DFT results

The V$_{Hf}^{0}$ defect in trigonal HfReSi [P31m] (27-atom host supercell) was studied in PBEsol, where its density of states within about 0.4 eV of the Fermi energy equals 0.519 states/eV per atom. Within TPSS, orthorhombic Ru$_3$IrO$_8$ [Pmmm] is found to have a density of states within about 0.4 eV of the Fermi energy of 0.553 states/eV per atom. The V$_{Sb}^{0}$ defect in trigonal NiCuSb$_2$ [P-3m1] (36-atom host supercell) was studied in r²SCAN, where its density of states within about 0.4 eV of the Fermi energy equals 0.389 states/eV per atom. Within LDA, the V$_{W}^{0}$ defect in tetragonal WCu [P4/mmm] (biaxially strained by -3% in the (001) plane, cell of 32 atoms) is found to have a density of states within about 0.4 eV of the Fermi energy of 0.649 states/eV per atom. Within LDA, tetragonal V$_5$B$_2$Pb [I4/mcm] is found to have a density of states within about 0.4 eV of the Fermi energy of 0.653 states/eV per atom. The Zn$_{Al}$ defect in cubic Ni$_2$GaAl [Fm-3m] (on 1 of 8 sublattice sites) was studied in PBEsol, where its density of states within about 0.4 eV of the Fermi energy equals 0.462 states/eV per atom. C15b Laves phase MgCu$_4$Sn was studied in LDA, where its density of states within about 0.4 eV of the Fermi energy equals 0.193 states/eV per atom. Within r²SCAN, 3R-NbS$_2$ is found to have a density of states within about 0.4 eV of the Fermi energy of 0.692 states/eV per atom. The Ta$_{Ca}$ defect in tetragonal CaN$_2$ [I4/mmm] (on 1 of 8 sublattice sites) was studied in PBEsol, where its density of states within about 0.4 eV of the Fermi energy equals 0.441 states/eV per atom. Within PBEsol, tetragonal Ti$_2$Ru$_3$Al$_3$ [P-4m2] is found to have a density of states within about 0.4 eV of the Fermi energy of 0.609 states/eV per atom. Pt4GeSi3 [Pmn21] was studied in LDA, where its density of states within about 0.4 eV of the Fermi energy equals 0.258 states/eV per atom. W substituting for Hf in HfZr2N3 [P-6m2] (25% W) was studied in PBE, where its density of states within about 0.4 eV of the Fermi energy equals 0.302 states/eV per atom. The V$_{Zr}^{0}$ defect in rhombohedral ZrTa$_4$C$_5$ [R-3m] (40-atom host supercell) was studied in PBEsol, where its density of states within about 0.4 eV of the Fermi energy equals 0.288 states/eV per atom. Within r²SCAN, the B$_{C}$ defect in Zr$_2$CS MAX phase (on 1 of 8 sublattice sites) is found to have a density of states within about 0.4 eV of the Fermi energy of 0.204 states/eV per atom. orthorhombic Mn$_3$Fe$_3$Ge$_2$ [Amm2] was studied in PBE, where its density of states within about 0.4 eV of the Fermi energy equals 0.895 states/eV per atom, its spin polarisation in the vicinity of the Fermi level equals 9.59 % and its maximum site-projected spin moment equals 1.899 μ_B. The V$_{Ni}^{0}$ defect in monoclinic NiTi [P2$_1$/m] (biaxially strained by -1.5% in the (010) plane, cell of 24 atoms) was studied in r²SCAN, where its density of states within about 0.4 eV of the Fermi energy equals 0.906 states/eV per atom. The Zn$_{Si}$ defect (next to 6 Si, 5 Ti and 1 W) in monoclinic WTi$_3$Si$_2$Ge$_2$ [Pm] (on 1 of 8 sublattice sites) was studied in r²SCAN+SOC, where its density of states within about 0.4 eV of the Fermi energy equals 0.572 states/eV per atom. Within SCAN, the W$_{Hf}$ defect in tetragonal Hf$_2$GaSb$_3$ [P-4m2] (W doping level: 25%) is found to have a density of states within about 0.4 eV of the Fermi energy of 0.362 states/eV per atom. The Mn$_{Co}$ defect in tetragonal Fe$_3$Co [P4/mmm] (Mn doping level: 25%) was studied in PBEsol, where its density of states within about 0.4 eV of the Fermi energy equals 0.904 states/eV per atom, its spin polarisation in the vicinity of the Fermi level equals 18.39 %, its net magnetic moment of the simulation cell (spin only) equals 34.21 μ_B and its maximum site-projected spin moment equals 2.364 μ_B. The Al$_{Ni}$ defect in B20 NiSi (Al doping level: 12.5%) was studied in PBEsol, where its density of states within about 0.4 eV of the Fermi energy equals 0.437 states/eV per atom. Within PBEsol, a neutral Nb vacancy in Nb2SC MAX phase [P63/mmc] (32-atom cell) is found to have a density of states within about 0.4 eV of the Fermi energy of 0.381 states/eV per atom. The Sn$_{Zn}^{0}$ defect in rhombohedral ZnSnCTe [R3m] (28-atom host supercell) was studied in PBEsol, where its density of states within about 0.4 eV of the Fermi energy equals 0.234 states/eV per atom. The V$_{Ni}^{0}$ defect in rhombohedral NiAl$_4$ [R-3m] (35-atom host supercell) was studied in PBE, where its density of states within about 0.4 eV of the Fermi energy equals 0.394 states/eV per atom. The O$_{i}^{0}$ defect in rutile RuO$_2$ (24-atom host supercell) was studied in AM05, where its density of states within about 0.4 eV of the Fermi energy equals 0.612 states/eV per atom.